* Zr3Ag3S8 [R-3m], Hf substituting for Zr, 1 in 6: OFR2 (remark: doubtful: the cells may differ in a second way, such as a distortion that only some of them made, so their differences needn't come from the stated change) density of electronic states g(E) within roughly 0.4 eV on either side of the Fermi level 0.263 states/eV per atom
* Sr2Cu3ZnSn4 [C222], Bi substituting for Sn (site 1 of 3), 1 in 12: vdW-DF3-opt1 density of electronic states g(E) within roughly 0.4 eV on either side of the Fermi level 0.364 states/eV per atom
* rhombohedral SrGe2P2 [R-3m], Si substituting for P, 1 out of 14: HSE06 density of electronic states g(E) within roughly 0.4 eV on either side of the Fermi level 0.083 states/eV per atom
* triclinic LaMnAl11 [P-1]: PBEsol density of electronic states g(E) within roughly 0.4 eV on either side of the Fermi level 0.479 states/eV per atom
* tetragonal Ti4Zn [I4/mmm], neutral Ti on the Zn site, 25-atom simulation cell: r2SCAN density of electronic states g(E) within roughly 0.4 eV on either side of the Fermi level 1.256 states/eV per atom
* Sn2Si9C [P3m1], neutral Si vacancy (site 1 of 9), 36-atom cell: HSE06 (remark: doubtful: a label or description may not fit the structure that was computed) density of electronic states g(E) within roughly 0.4 eV on either side of the Fermi level 0.114 states/eV per atom
* cubic MgFe3O4 [Pm-3m]: mBEEF density of electronic states g(E) within roughly 0.4 eV on either side of the Fermi level 0.594 states/eV per atom, spin polarisation near the Fermi level -99.94 %, maximum atom-resolved spin moment 3.676 Bohr magnetons, ΔH_mix relative to FeO (Fm-3m) and MgO (Fm-3m) 34.95 meV per atom
* rhombohedral MgMnIn4Se8 [R3m], S substituting for Se (next to 3 In and 1 Mg), 1 out of 16: LDA (remark: not the ground state) density of electronic states g(E) within roughly 0.4 eV on either side of the Fermi level 0.142 states/eV per atom, spin polarisation near the Fermi level 69.24 %, net spin magnetisation per cell 9.777 Bohr magnetons, maximum atom-resolved spin moment 4.584 Bohr magnetons